Calculated properties

[r2SCAN+U] Na2UBr6 [No. 164]: net spin moment = 0.2 μB per atom
[r2SCAN meta-GGA] Fe5CoIr6 [No. 12]: net spin moment = 0.0 μB per atom
[r2SCAN+U] Ba8Mn8O21 [Pm]: net spin moment = 0.0 μB per atom
[r2SCAN meta-GGA] FeNi5Pd2 [I4/mmm]: net spin moment = 0.9 μB per atom
[r2SCAN meta-GGA] BaMnRuAs2 [I-4m2]: net spin moment = 0.5 μB per atom
[r2SCAN+rVV10] Cs4ScPu3S8 [No. 166]: net spin moment = 0.9 μB per atom
[r2SCAN meta-GGA] CaCe3P4 [No. 65]: net spin moment = 0.2 μB per atom
[r2SCAN+U+rVV10] CoSb2O3Br2 [P-1]: net spin moment = 0.0 μB per atom